Computed values

SnNI (P4/nmm, tetragonal) by r²SCAN+D3(BJ) (remark: without LO-TO splitting) -> highest Γ-point phonon frequency 646 cm⁻¹